Calculated properties

| crystal | space group | case | functional | result |
|---|---|---|---|---|
| Co4Ni2AlIn5 | I4/mmm | - | vdW-DF-cx | D(E) averaged from about 0.4 eV below to about 0.4 eV above EF 0.724 states/eV per atom |
| W2Ti2S7Se | P3m1 | - | rVV10 | D(E) averaged from about 0.4 eV below to about 0.4 eV above EF 0.305 states/eV per atom |
| HfZnAl2 | Cmmm | - | WC | D(E) averaged from about 0.4 eV below to about 0.4 eV above EF 0.267 states/eV per atom |
| V8MoWAl2 | I4/mmm | - | r2SCAN+SOC | D(E) averaged from about 0.4 eV below to about 0.4 eV above EF 0.911 states/eV per atom; mixing energy relative to V4MoAl and V4WAl in the P4/mmm structure 1.115 meV atom⁻¹ |
| normal spinel copper(II) gallate | - | - | DFT (r2SCAN) | D(E) averaged from about 0.4 eV below to about 0.4 eV above EF 0.422 states/eV per atom; electron spin polarization in an energy window around EF -97.25 %; maximum site-projected spin moment 0.659 μB |
| TaSn3S5Se3 | Pm | at the lattice parameters of VSn3S5Se3 | DFT-PBEsol | D(E) averaged from about 0.4 eV below to about 0.4 eV above EF 0.196 states/eV per atom |
| GaBiS2 | P2/c | - | HSEsol | D(E) averaged from about 0.4 eV below to about 0.4 eV above EF 0.090 states/eV per atom |
| Sn2Si | C2/m | - | r2SCAN+SOC | D(E) averaged from about 0.4 eV below to about 0.4 eV above EF 0.095 states/eV per atom |
| RuAu | Fddd | - | OFR2 | D(E) averaged from about 0.4 eV below to about 0.4 eV above EF 1.071 states/eV per atom |
| V2MoZn | Immm | - | DFT (r2SCAN) | D(E) averaged from about 0.4 eV below to about 0.4 eV above EF 0.856 states/eV per atom; highest Gamma-point phonon wavenumber of the calculated cell 289.5 cm-1 |
| Ba3Te | C2/m | - | DFT (r2SCAN) | D(E) averaged from about 0.4 eV below to about 0.4 eV above EF 1.245 states/eV per atom; highest Gamma-point phonon wavenumber of the calculated cell 102.3 cm-1 |
| Zr4CoNi | I422 | - | DFT (LDA) | D(E) averaged from about 0.4 eV below to about 0.4 eV above EF 1.214 states/eV per atom |
| Ta10MoW | C2/m | - | r2SCAN+D3(BJ)-ATM+SOC | D(E) averaged from about 0.4 eV below to about 0.4 eV above EF 1.099 states/eV per atom |
| rock-salt mercury selenide | Fm-3m | - | hybrid DFT (HSE06) | D(E) averaged from about 0.4 eV below to about 0.4 eV above EF 0.411 states/eV per atom; highest Gamma-point phonon wavenumber of the calculated cell 153.9 cm-1 |
| V2TiO5 | Cmcm | - | DFT-PBEsol | D(E) averaged from about 0.4 eV below to about 0.4 eV above EF 0.676 states/eV per atom; electron spin polarization in an energy window around EF 91.45 %; maximum site-projected spin moment 1.440 μB |
| MoSi5C6 | P3m1 | - | GFN1-xTB (tight binding) | D(E) averaged from about 0.4 eV below to about 0.4 eV above EF 0.264 states/eV per atom; isotropic shear modulus μ (Hill approximation) 109.7 GPa; Young's modulus (Voigt–Reuss–Hill average) 272.9 GPa; C11 350.9 GPa; C12 116.8 GPa; C13 78.19 GPa |